When the (100) surface of LaPdGa2Si (space group Imm2) (8.4 Å film) is calculated with r²SCAN+SOC, the vacuum work function is 3.98 eV.
We ran SOGGA on a (0001)-oriented surface of Fe-Ni compound Fe4Ni (space group #166) (d_slab = 10.0 Å) and found that its vacuum work function is 4.73 eV.